r2SCAN on HSE06 geometries gives P on Si's site next to a vacancy of Si in 4H-SiC (P63mc) (4H polytype, charge -2, spin 1/2, on the hexagonal site of Si and the quasi-cubic site of Si, about C1 symmetry, nucleus: C with 3 Si at 1.83 Å, with the most spin) (remark: in a test radical the isotropic part was over 25% off the all-electron value) an isotropic ¹³C hyperfine coupling a of 152 MHz and an axial ¹³C hyperfine coupling b (A∥ = a + 2b) of 56.6 MHz.

LAK on r2SCAN+rVV10 geometries gives 2H-MoS2 (P63/mmc) with 12.5% of the Mo atoms replaced by V (2.3×10²¹ cm⁻³) (bulk layered crystal, periodic array of neutral dopants, at the undoped r2SCAN+rVV10 lattice, no spin-orbit coupling) (remark: not checked against measurements) a mean energy of the V d level in the conduction band (above the valence band edge) of 1.67 eV, a bottom of the V d level in the conduction band (above the valence band edge) of 1.00 eV, a top of the V d level in the conduction band (above the valence band edge) of 2.30 eV, a filling of the V d level in the conduction band of 0.0 % and a share on V of the V d level in the conduction band of 39 %.

r2SCAN-D4//rev-vdW-DF2 predicts that solid Zr(C4H14NSi2)(OiPr)(C5H5)2 (C4H14NSi2 has SMILES C[SiH](C)[N-][SiH](C)C) (molecular crystal, space group P21/c, 4 formula units per primitive cell, an ordered model of a disordered crystal) (remark: the same calculation in rev-vdW-DF2 missed its lab check on differences between like compounds) has a static sublimation energy (no vibrations) of 105.0 kJ/mol, a sublimation enthalpy at 298 K (estimated as the static energy minus 2RT) of 100.1 kJ/mol and a D4 dispersion part of the static sublimation energy of 74.5 kJ/mol.

RPBE//PBE0-D3(BJ) predicts that the gas-phase reaction HiPr-amd → CH3CH(CH3)NHC(CH3)NH + CH3CHCH2 (HiPr-amd: N,N'-diisopropylacetamidine) (remark: the same calculation in ωB97M-V missed its lab check on main-group barriers) has an activation enthalpy at 298 K (one step) of 238.0 kJ/mol.

r2SCAN+rVV10 gives Sb6 cluster on freestanding monolayer MoS2 with one in 16 top S atoms missing (unreacted with the surface) (remark: this method missed its lab check; only one of the forms has an atom in the vacancy; the flat form isn't level) an energy of the heaped or upright form less the flat-lying form of -3.64 eV.

r2SCAN+rVV10//rev-vdW-DF2 predicts that the surface reaction CH2OH_ads → CHOH_ads + H_ads on IrAl(110), Al/Ir termination (remark: the same calculation in rev-vdW-DF2 missed its lab check) has an activation barrier from the adsorbed reactant of 0.54 eV.

ωB97X-D3(BJ) gives the abstraction Al(CH3)3(g) + CH3(g) → Al(CH2)(CH3)2(g) + CH4(g) a C-H distance (reacting bond in the first reactant) of 1.10 Å, a C-H Mayer bond order (reacting bond in the first reactant) of 0.94, a Hirshfeld charge on the Al in the first reactant of 0.59 e and a Hirshfeld charge on the C at the reaction site in the first reactant of -0.32 e.

PBEsol + Boltzmann transport with a constant relaxation time gives hexagonal YGa2 (P6/mmm) (r2SCAN structure) (remark: the same calculation in r2SCAN missed its lab check on Hall coefficients for a constant mean free path; the lattice has imaginary phonons at 295 K in one or more functionals) an ordinary weak-field Hall coefficient at 295 K (negative if electron-like) (field along a) of 1.81 ×10⁻¹⁰ m³/C, an ordinary weak-field Hall coefficient at 295 K (negative if electron-like) (field along c) of 3.61 ×10⁻¹⁰ m³/C and an ordinary weak-field Hall coefficient at 295 K (negative if electron-like) (averaged over directions) of 2.41 ×10⁻¹⁰ m³/C.